Q: What does DFT-HSE06 give for the O site occupied by Cl in a stack of amorphous HfO$_{2}$ between two TiN(001) contacts with an extra 5.2 O per nm² (9.6 Å from the electrode's outer plane at interface 1, in the amorphous HfO2, at a site bonded to 4 Hf, 8.6×10¹³ per cm²) (remark: one site in one model; not checked against measurements)?
A: The E^f at E$_{F}$ of the metal electrode, vs. Cl$_{2}$ and O$_{2}$ molecules is 4.08 eV.

Q: What does DFT-r2SCAN give for oxygen vacancy in TiN(001)/amorphous ZrO$_{2}$/TiN(001) capacitor stack with 5.2 nm⁻² of additional oxygen (2.0 Å from the electrode's outer plane at interface 2, at a site bonded to 1 Ti + 2 Zr, 8.6×10¹³ per cm²) (remark: one site in one model; the defect moves or rebonds away from this site; includes another atom's leaving its site; includes a wider rearrangement of the stack; not checked against measurements)?
A: The E$_{f}$ at the electrode's E$_{F}$ (O$_{2}$ molecule reference) is 1.66 eV, the electrode scavenging energy for this O, substituting an interior N that is pushed to or towards the interface, negative if favorable is 1.47 eV, the E$_{scav}$(O), this site → pre-existing V_N in the electrode (negative = exothermic) is -3.08 eV and the energy to move O from this site to the nearer interface (negative if favorable) is 0.03 eV.